First-principles data

[r²SCAN] orthorhombic LaScO3 (space group Pnma): ε_∞ = 4.63, minimum optical phonon frequency at q = 0 = 92 cm-1, maximum zone-center phonon frequency with LO-TO splitting = 669 cm-1, mean polar phonon frequency = 178 cm-1
[HSE06] BaTeO3 (space group P21/m, No. 11): ε_∞ = 3.45, minimum optical phonon frequency at q = 0 = 45 cm-1, maximum zone-center phonon frequency with LO-TO splitting = 783 cm-1
[r²SCAN] NbRbS2 (space group P63/mmc, No. 194): ε_∞ = 10.45, minimum optical phonon frequency at q = 0 = 51 cm-1, maximum zone-center phonon frequency with LO-TO splitting = 403 cm-1
[r²SCAN] InBiTl2S4 (space group P2/m, No. 10): ε_∞ = 10.68, wavenumber of the softest optical phonon = 27 cm-1, maximum zone-center phonon frequency with LO-TO splitting = 267 cm-1, maximum refractive index n over all polarization directions = 3.37, mean Born dynamical charge on In = 4.08 e